## aminated m-HfO2(001) (μ-NH2: 3.8 per nm², μ-OH: 3.8 per nm²), recoil ejection of H from the surface, 6.002 eV H recoil perpendicular to and away from the surface, site 1.39 Å below the outermost atom, 1 H–O surface bond, cell area 1.06 nm², 0 K, one run
r2SCAN molecular dynamics results
local magnetic moment in the atomic spheres of the H at 1.63 fs: 0.00 μB
local magnetic moment in the atomic spheres of the H at 3.59 fs: 0.00 μB
local magnetic moment in the atomic spheres of the H at 6.4 fs: 0.24 μB
local magnetic moment in the atomic spheres of the H at 13.51 fs: 0.36 μB
local magnetic moment in the atomic spheres of the H at 23.12 fs: 0.38 μB
local magnetic moment in the atomic spheres of the H at 32.08 fs: 0.38 μB

## Pt2Si (space group I4/mmm), free-standing 3.08 nm thick (001) film, 21 atomic layers, both faces Si-terminated, 300 K, current along [110]
PBEsol on rescaled r2SCAN geometries results
remark: not checked against measurements
width-normalized ballistic conductance at ΔEF = -0.2 eV: 16.5 G₀/nm
width-normalized ballistic conductance at ΔEF = -0.1 eV: 15.3 G₀/nm
width-normalized ballistic conductance at ΔEF = +0.1 eV: 14.6 G₀/nm
width-normalized ballistic conductance at ΔEF = +0.2 eV: 14.1 G₀/nm

## [Ru(C2H4NO2)3](aq), octahedral, doublet, ligand bound by 3 amine N and 3 carboxyl O; ligand, in any protonation state: glycinate
ωB97M-V/SMD//B3LYP-D4 with no outer waters results
E(HOMO): -8.928 eV
lowest virtual orbital energy εL (possibly a diffuse state): -0.671 eV
ΔG_solv (implicit solvent): -229.9 kJ mol⁻¹
electric dipole moment (μ): 13.33 D

## decomposition of Si3H8* to SiH3SiH2SiH2* + H* over silicon-terminated NiSi2(111) with preadsorbed chlorine (8.7 atoms/nm²), 1.15 nm² surface supercell
rev-vdW-DF2 results
remark: the surface itself rearranges; the layer rearranges into a higher form than its reference, and a lower one may exist
length of the breaking Si-H bond in the transition state: 1.90 Å
absolute value of the transition-state imaginary frequency, frozen slab: 901 cm⁻¹
q_Bader(ads) at the TS: -0.04 e
ZPE correction to Ea,fwd: -0.07 eV

## Ru2Si (space group #62), freestanding [010]-oriented nanowire, 0.93 nm in diameter,, 21 atoms per unit cell, composition Ru14Si7, T = 300 K, transport along the wire axis
RPBE on rescaled r2SCAN geometries results
remark: not checked against measurements; functionals differ widely on its moments
ballistic conductance for a Fermi level shift of -0.2 eV: 5.70 G₀
ballistic conductance for a Fermi level shift of -0.1 eV: 5.12 G₀
ballistic conductance for a Fermi level shift of +0.1 eV: 3.58 G₀
ballistic conductance for a Fermi level shift of +0.2 eV: 3.78 G₀

## gas-phase oxidative addition of CH4 at Ru(cod)(CO)2 to form RuH(CH3)(cod)(CO)2, cod: 1,5-cyclooctadiene
ωB97X-D3(BJ) results
partial charge on the product's ruthenium atom (Hirshfeld scheme): 0.30 e

## clean GaAs(110), surface Ga atom (bonded to 3 As, and to Si of the adsorbate; 0.2 Å below the adsorbate-free surface's top heavy atom) beside the adsorbed product of the step Si2Cl6 → SiCl3* + SiCl3* (SiCl3 = trichlorosilyl), areal coverage of 0.74 per square nanometer
PBEsol ΔSCF on r2SCAN+rVV10 geometries results
remark: its lab check passed, but had no case like this; the product may have lower forms
Ga 2p3/2 chemical shift referenced to the substrate's own Ga 2p3/2 line: 0.05 eV

## first transition state in the aqueous cleavage of the Si-O bond of Si(OH)3-OGa(OH)2(H2O) (a cluster model of a silicate of Ga) by F⁻, 3 further explicit waters, etchant at 1 mol/L, associative path; at this point: Si-F forms
B3LYP-D4/C-PCM results
imaginary-mode frequency νi (magnitude): 197 cm⁻¹
angle of the bond being formed to the leaving-group bond: 82 °

## the reaction SiCl4* → SiCl3* + Cl* on Si-terminated Mo3Si(110) precovered with 3.7 PF3 per nm², 1.35 nm² cell
rev-vdW-DF2 results
remark: this method missed its lab check on clean surfaces' barriers; a lower path may have been missed; DFT didn't follow the whole path
activation barrier relative to the adsorbed reactant: 0.83 eV
apparent activation energy relative to the gas-phase reactant: 0.32 eV

## wurtzite-structure AlN containing 16.7 at.% calcium and 16.7 at.% silicon relative to total cations, film orientation (0001), -3% biaxial strain, single quasi-random Al32Ca8Si8N48 supercell, lowest unconstrained path located for switching 48 formula units
HSE06 on r2SCAN+rVV10 geometries results
remark: not checked against measurements
transition-state energy for polarization switching, relative to the initial polar state: 67.8 meV per formula unit

## amorphous SiBCN with 8% H (modelled as Si28B24N54C8H10), one Xe atom, at one cell's lowest site, centred 2.94 Å from the nearest atom of the undisturbed glass, closest contact Xe to H 2.95 Å
rev-vdW-DF2 on r2SCAN+rVV10 geometries results
remark: not checked against measurements; the glass is a bond-switching model
E_sol (vs. free gas, < 0 if bound): -0.53 eV

## the first intermediate in the aqueous cleavage of the Si-Ge bond of Si(GeH3)(OH)F-GeH3 (a cluster model of SiGe) by HF, 3 further explicit waters, etchant at 1 mol/L, associative path; at this point: adduct
B3LYP-D4/C-PCM results
silicon–germanium separation along the bond to the leaving group: 2.401 Å

## Ga on W's site in amorphous WSi2, mean over sites
r²SCAN results
remark: not checked against measurements; a learned potential made the glass
substitution energy relative to bulk Ga and bulk W: 1.56 eV

## Co-decorated Σ3(112)/[1-10] STGB in fcc-Rh, Rh-site substitution, solute areal density 5.65 nm⁻²
r2SCAN + Landauer transport results
remark: this method missed its lab check on pure metals' clean boundaries; the functionals differ widely on the added resistance; what a magnetic solute adds depends strongly on the functional; may not be converged
spin-up areal resistance: 0.922 fΩ m²
spin-down specific resistance: 1.00 fΩ m²

## Si(100)-(2×1), with one H on each dimer atom, then modified (added HCl: 5.1 per nm²), recoil ejection of H from the surface, kick along the outward normal to the H atom, which has 1 H-Si bond to the surface and lies 1.55 Å below the highest atom, 1.18 nm² cell at 0 K
r²SCAN results
remark: Bader's method divides the host's own bonds unreliably
mean Bader charge on the bonded Si neighbors before the kick: 1.98 e

## α-cristobalite SiO2(101) with 4.9 single silanols per nm², band of the O-H stretch of hydrogen-bonded OH bonded to Si (one mode per cell) at the reacting site before the step O-MoCl4* + H2O → O-MoCl3(OH)* + HCl (earlier: MoCl5 binds at O-H and loses Cl as HCl), 1.6 nm² cell
r2SCAN+rVV10 results
remark: such values missed their lab check in r2SCAN+rVV10
harmonic wavenumber: 3636 cm⁻¹
harmonic wavenumber ν̃ of the deuterated analogue (D instead of H): 2650 cm⁻¹